DFT results

## Os2FeSn (Fm-3m)
GGA-PBEsol results
lowest optical phonon frequency at Γ (imaginary shown as negative): 136.7 cm⁻¹

## HgMg2S2Se (P3m1, No. 156)
PET-OMat-S (machine-learned potential) results
lowest optical phonon frequency at Γ (imaginary shown as negative): 33.58 cm⁻¹

## 3C-SiC (F-43m, No. 216), +2% biaxial strain in the (001) plane
GGA-PBEsol results
lowest optical phonon frequency at Γ (imaginary shown as negative): 762.3 cm⁻¹

## Li6CdO4 (P42/nmc, No. 137)
GGA-PBE results
lowest optical phonon frequency at Γ (imaginary shown as negative): -71.50 cm⁻¹
orientationally averaged electronic relative permittivity εr,∞: 3.439
zero-frequency electronic refractive index (directional average): 1.854
birefringence (ne − no): -0.057

## In3Al2P2Sb3 (Imm2, No. 44)
PET-OMat-S (machine-learned potential) results
lowest optical phonon frequency at Γ (imaginary shown as negative): 35.82 cm⁻¹

## cubic Ag2O (Pn-3m, No. 224), +1.5% uniaxial strain along [110], other dimensions held
GGA-PBEsol results
lowest optical phonon frequency at Γ (imaginary shown as negative): 43.71 cm⁻¹

## H2CdTiO4 (Pm)
MACE-MPA-0 (machine-learned potential) results
lowest optical phonon frequency at Γ (imaginary shown as negative): 95.66 cm⁻¹

## CeLaFe2Pb2 (P4mm, No. 99)
PET-OMat-S (machine-learned potential) results
lowest optical phonon frequency at Γ (imaginary shown as negative): 28.72 cm⁻¹